{"compound": "Ti2ZnSn", "space_group": "Pmmm", "system": "neutral Sn vacancy, 32-atom cell", "method": "DFT (r2SCAN)", "DOS near E_F (about ±0.4 eV) [states/eV per atom]": 0.776}
{"compound": "2H-aluminum phosphide", "system": "(10-10) facet, 16.6 Å thick film", "method": "PBE+D3(BJ)", "remark": "doubtful: it includes the strain energy of another functional's geometry", "surface energy per unit area [J m-2]": 1.09}
{"compound": "GeSiO4", "space_group": "Cmmm", "system": "(010) surface, 6.2 Å film", "method": "DFT-PBE", "surface energy per unit area [J m-2]": 0.69}
{"compound": "VO2", "space_group": "Pnma", "system": "(010) surface, 5.8 Å film", "measured": "VO2 (P21/c): work function = 4.81 eV", "method": "DFT-PBE", "remark": "doubtful", "WF [eV]": 4.83}
{"compound": "L10 FeNi", "system": "(110) facet, 7.0 Å thick film", "method": "DFT-PBEsol", "mean NN distance [Å]": 2.435, "film thickness (nucleus to nucleus) [Å]": 5.229, "minimum atomic pair distance r_min [Å]": 2.426}
{"compound": "InGaO₃", "space_group": "No. 148", "system": "(0001) facet, 9.3 Å thick film", "measured": "bulk InGaO3 (β-Ga2O3 type, C2/m): band gap = 3.3 eV (approximate)", "method": "PBE+D3", "calculated lowest direct bandgap [eV]": 2.079}
{"compound": "Mg₂SnGeN₄", "space_group": "No. 7", "method": "PET-OMat-S (machine-learned potential)", "formation energy per atom [eV per atom]": -0.50}
{"compound": "VNbC2", "space_group": "P-6m2", "system": "(11-20) surface, 7.3 Å film", "method": "DFT-PBEsol", "surface energy per unit area [J m-2]": 2.64}
{"compound": "CsLaAsCl", "space_group": "No. 160", "system": "Se(Cl), 1 out of 7", "method": "DFT-PBEsol", "lattice parameter a [Å]": 4.429, "c-axis lattice parameter [Å]": 24.56, "average distance from the dopant site to its 3 nearest neighbors [Å]": 3.030, "volume change per atom [%]": 0.205}
{"compound": "WMoC2", "space_group": "P-3m1", "system": "In substituting for Mo, 11.1% In", "method": "optB88-vdW", "DOS near E_F (about ±0.4 eV) [states/eV per atom]": 0.332}
{"compound": "FePtGa2", "space_group": "P4/mmm", "system": "(110) surface, 6.3 Å film", "method": "DFT-PBEsol", "remark": "doubtful", "surface energy per unit area [J m-2]": 1.46}
{"compound": "L10 PdAu", "system": "(110) facet, 10.0 Å thick film", "method": "DFT-PBE", "remark": "doubtful: it includes the strain energy of another functional's geometry", "surface energy per unit area [J m-2]": 1.26}